formula & case & theory & result \\
\hline
MoNi & (110)-oriented film, ≈11-Å-thick layer, film plane {100} in the underlying cubic frame, outermost Ni exchanged for Co & DFT (PBEsol) & theoretical band gap 0.00 eV \\
BaHCl & (100)-oriented film, thickness ~9 Å, Pb replacing the outermost Ba atoms & DFT (PBEsol) & IP 4.96 eV \\